Calculated properties

## SnSiO4 (Pc), neutral O vacancy (site 3 of 4), 24-atom cell
HSE06@PBE results
theoretical width of the largest electronic gap close to E$_F$: 4.590 eV
theoretical E$_{LUMO}$ − E$_{HOMO}$: 4.590 eV

## Ba$_2$GaTaO$_6$ (P4/mmm, no. 123), neutral interstitial H atom, 30-atom supercell, referenced to the pure elements
PBEsol results
defect formation enthalpy ΔH$_f$: 0.93 eV

## KCuMoN$_2$ (P$\bar{4}$m2, no. 115)
r2SCAN+rVV10 results
theoretical bandgap energy: 0.00 eV

## ordered Mg$_{0.5}$Zn$_{0.5}$O (R3m, no. 160)
PBE results
unit-cell parameter a: 3.270 Å
length of lattice vector c: 15.91 Å
calculated density: 4.114 g/cc
average nearest-neighbour interatomic distance: 1.991 Å
minimum interatomic distance: 1.985 Å

## AlBr$_3$ (C2/m, no. 12), two-dimensional crystal, number of layers: 2
HSE06@PBE results
theoretical E$_g$ (direct): 5.083 eV

## PbGeSi4 (P3m1), (11-20) surface, 8.1 Å film
PBE results
average nearest-neighbour interatomic distance: 2.411 Å
distance between the top and bottom atomic planes of the slab: 7.511 Å
minimum interatomic distance: 2.314 Å

## Co$_2$Sb (P4/nmm, no. 129), (100) surface, 9.3 Å thick layer
LDA results
magnetic moment per atom: 0.61 μB/atom

## Li$_2$CdPd (Fm$\bar{3}$m, no. 225), neutral Pd-on-Cd antisite defect, 32-atom supercell, referenced to the pure elements
PBEsol results
defect formation enthalpy ΔH$_f$: -0.13 eV

## Rh2O3 (R-3c), neutral Rh vacancy, 40-atom cell
r2SCAN results
mean outward displacement of first-shell atoms from the defect site: 0.096 Å
largest host-atom relaxation distance: 0.165 Å

## rock-salt BaTe (Fm$\bar{3}$m, no. 225), (110) surface, 12.5 Å thick layer
PBEsol results
remark: doubtful: it includes the strain energy of another functional's geometry
surface energy: 0.56 J m-2

## cubic InP (F$\bar{4}$3m, no. 216), (110) surface, 4.2 Å thick layer
PBEsol+D3 results
theoretical bandgap energy: 1.87 eV
observed: bulk InP (sphalerite, F-43m): band gap 1.35 eV (at Γ)

## WMo$_2$S$_2$Se$_4$ (Cm, no. 8), two-dimensional crystal, 1L nanosheet
PBE+D3(BJ) results
conduction band minimum below the vacuum level: 3.75 eV

## InSbSTe$_2$ (R3m, no. 160), two-dimensional crystal, 1L nanosheet
HSEsol results
remark: doubtful
ionisation energy: 5.76 eV

## CoNiB$_2$ (Pmc2$_1$, no. 26)
PBE results
density of states N(E) averaged over approximately E$_F$ ± 0.2 eV: 0.595 states/eV per atom

## ReMo2O9 (P-3m1)
PBEsol results
remark: doubtful: it includes the strain energy of another functional's geometry
formation enthalpy: -1.86 eV atom⁻¹

## AuIn$_4$ (Ccce, no. 68)
LDA results
density of states N(E) averaged over approximately E$_F$ ± 0.4 eV: 0.419 states/eV per atom